DFT results

Task: estimate the HSE06 hybrid DFT result for the C_O–Si_Zr center in monoclinic ZrO2 (space group P2_1/c) (charge +3, spin 1/2, on the O site with 3 Zr at a mean 2.09 Å, about C1 symmetry, nucleus: Zr with 7 O at 2.03 to 2.35 Å, 3.37 Å from the atom with the most spin) (remark: the isotropic part lacks core polarization).
Answer: axial ⁹¹Zr hyperfine coupling b (A∥ = a + 2b) -1.05 MHz

Q: What does PBEsol on HSE06 geometries give for the C_O–Ga_Hf center in HfZrO4 (space group Pc) (polar orthorhombic phase, Hf and Zr in alternate (001) planes, charge 0, spin 1/2, on the O site with 2 Hf and 1 Zr at a mean 2.11 Å, about C1 symmetry, nucleus: Zr with 7 O at 2.03 to 2.83 Å and 1 C at 2.31 Å, 2.31 Å from the atom with the most spin) (remark: this charge is never the stable one; the isotropic part lacks core polarization)?
A: The axial ⁹¹Zr hyperfine coupling b (A∥ = a + 2b) is -0.75 MHz.